Simulation summary

Compound; Space group; Theory; Result
PdNi2Nb8Sb4; I-42m, tetragonal; PBEsol; "crystallographic density Dx 9.11 g/cc; energy relative to competing phases 23 meV atom⁻¹; D(EF) 0.72 per eV per atom"
Fe3Ta2Ge; P63/mmc, hexagonal; r²SCAN; "crystallographic density Dx 12.26 g/cc; energy relative to competing phases -43 meV atom⁻¹; cohesive energy (E_coh) 5.85 eV/atom; D(EF) 0.90 per eV per atom"